Computed values

We ran HSEsol on AlCd₂LiS₄ (P-42m, no. 111) and found that its total magnetic moment per atom is 0.00 μB/atom.